Compound; Case; Method; Remark; Morse-corrected vibrational frequency [1/cm]
β-Si3N4(0001) functionalized with NH2 at 6.0/nm² and NH at 6.0/nm²; "band of the symmetric N-H stretch of weakly hydrogen-bonded NH2 bonded to Si (4 modes per cell) at the reacting site before the step N-MoF5* + NH3 → N-MoF4(NH2)* + HF (earlier: MoF6 binds at N-H and loses F as HF; one surface proton had also moved), 1.5 nm² cell"; r²SCAN+rVV10; "such values missed their lab check in r2SCAN+rVV10; rough for a hydrogen-bonded group"; 3361
hydroxylated α-Al2O3(0001) surface with 15.3 bridging OH groups per nm²; band of the O-H stretch of weakly hydrogen-bonded OH bonded to two Al (one mode per cell) at the reacting site after the step O-H* + HfI4 → O-HfI3* + HI, 1.4 nm² cell; r²SCAN+rVV10; "such values missed their lab check in r2SCAN+rVV10; the product may have lower forms; rough for a hydrogen-bonded group"; 3543
Q³ α-cristobalite SiO2(101) surface (4.9 SiOH nm⁻²); band of the O-H stretch of weakly hydrogen-bonded OH bonded to Si (2 modes per cell) at the reacting site before the step O-HfCl3* + H2O → O-HfCl2(OH)* + HCl (earlier: HfCl4 binds at O-H and loses Cl as HCl), 1.6 nm² cell; r²SCAN+rVV10; "such values missed their lab check in r2SCAN+rVV10; rough for a hydrogen-bonded group"; 3589